DFT results

With r²SCAN, we obtain for Pt3Fe2V3 (Immm) an imaginary dielectric function ε_2 (interband only) at 3 eV of 24 and an imaginary dielectric function ε_2 (interband only) at 5 eV of 8.7.

Calculations on BaSr3Al8 (R3m) with r²SCAN yield an average volume of barium atoms by Bader partitioning of 26.3 Å³, an average volume of strontium atoms by Bader partitioning of 19.7 Å³ and an average volume of aluminum atoms by Bader partitioning of 25.4 Å³.

With r2SCAN+rVV10, we obtain for Ag3C2O6 (P-1) a principal EFG component V_zz at the C site of 2.65 ×10²¹ V/m² and an asymmetry parameter η of the C EFG tensor of 0.36.

With r²SCAN, we obtain for NaGaO2 (R-3m) a conduction-band density-of-states effective mass of 0.33 m₀, an effective density of states in the conduction band at 300 K of 4.8e+18 per cm³, a CB1–CB2 separation of 3.77 eV, a m_h of 1.6 m₀, a hole density-of-states effective mass of 12 m₀ and a N_V (300 K) of 1.1e+21 per cm³.